Simulation summary

crystal; symmetry; method; net moment [μB/atom]
Mn2RuP2; P42/nmc, no. 137; PBE; 1.02
Li3Cu5GaGe3; Imm2, no. 44; r2SCAN; 0.00
PdAg2Ga6; P-3m1; r2SCAN; 0.00
CuRhP2S6; P-31c, no. 163; r²SCAN+rVV10; 0.00